Simulation summary

HSE06+D3 gives Hf₄ZrS₆Se₄ (space group P3m1, trigonal) (under 1 GPa) a calculated smallest direct gap of 2.028 eV and a hole mass (harmonic mean over directions) of 0.341 m_e.